the gas-phase dissociation BiPh3 → BiPh2 + Ph was studied in ωB97M-V//ωB97X-D3(BJ) (remark: not checked against measurements), where its bond dissociation energy at 0 K equals 2.69 eV. Within PBE0-D3(BJ)//ωB97X-D3(BJ), the removal of one hydrogen atom from an isolated H₂S₂ molecule to leave HSS (parent molecule: disulfane) (remark: not checked against measurements) is found to have a bond dissociation energy at 0 K of 2.96 eV. Within ωB97M-V//ωB97X-D3(BJ), the gas-phase dissociation TeH(NHMe) → Te(NHMe) + H (remark: not checked against measurements) is found to have a bond dissociation energy at 0 K of 2.54 eV. Within PBE0-D3(BJ)//ωB97X-D3(BJ), the gas-phase dissociation AlMe3(thf) → AlMe3 + THF (thf: tetrahydrofuran) (remark: not checked against measurements) is found to have a bond dissociation energy at 0 K of 0.92 eV. the removal of one chlorine atom from an isolated AlCl₂ molecule to leave AlCl was studied in r²SCAN-D4//ωB97X-D3(BJ) (remark: not checked against measurements), where its bond dissociation energy at 0 K equals 3.33 eV. Within CCSD(T)//ωB97X-D3(BJ), the gas-phase dissociation allyl → C2H3 + CH2 (parent molecule: allyl radical) (remark: not checked against measurements) is found to have a bond dissociation energy at 0 K of 5.25 eV. the gas-phase dissociation Ta(NMe2)4 → Ta(NMe2)3 + NMe2 was studied in PBE0-D3(BJ)//ωB97X-D3(BJ) (remark: not checked against measurements), where its bond dissociation energy at 0 K equals 3.60 eV. Within PBE0-D3(BJ)//ωB97X-D3(BJ), the gas-phase dissociation GeMeI → GeI + CH3 (remark: not checked against measurements) is found to have a bond dissociation energy at 0 K of 2.57 eV. Within B2GP-PLYP-D3(BJ)//ωB97X-D3(BJ), the gas-phase dissociation GaMe(OMe) → GaMe + OCH3 (remark: not checked against measurements) is found to have a bond dissociation energy at 0 K of 2.38 eV. the gas-phase dissociation IrF5 → IrF4 + F was studied in CCSD(T)//ωB97X-D3(BJ) (remark: not checked against measurements; includes a large, rough spin-orbit shift), where its bond dissociation energy at 0 K equals 1.85 eV. Within r²SCAN-D4//ωB97X-D3(BJ), the gas-phase dissociation VOCl2 → VCl2 + O (remark: not checked against measurements) is found to have a bond dissociation energy at 0 K of 6.24 eV. Within r²SCAN-D4//ωB97X-D3(BJ), the gas-phase dissociation c-C6H12 → C6H11 (SMILES [CH]1CCCCC1) + H (parent molecule: cyclohexane) (remark: not checked against measurements) is found to have a bond dissociation energy at 0 K of 3.93 eV. Within r²SCAN-D4//ωB97X-D3(BJ), the removal of one chlorine atom from an isolated LaHCl₂ molecule to leave LaHCl (remark: not checked against measurements) is found to have a bond dissociation energy at 0 K of 5.28 eV. Within B2GP-PLYP-D3(BJ)//ωB97X-D3(BJ), the gas-phase dissociation Zr(OiPr)2 → Zr(OiPr) + OiPr (remark: not checked against measurements; a ground state's spin is unsure; spin-contaminated) is found to have a bond dissociation energy at 0 K of 5.06 eV. Within r²SCAN-D4//ωB97X-D3(BJ), the removal of one hydrogen atom from an isolated GeH₃(OH) molecule to leave GeH₂(OH) (remark: not checked against measurements) is found to have a bond dissociation energy at 0 K of 3.37 eV. Within CCSD(T)//ωB97X-D3(BJ), the Mo–I bond in gas-phase MoI (remark: not checked against measurements; includes a large, rough spin-orbit shift) is found to have a bond dissociation energy at 0 K of 2.53 eV.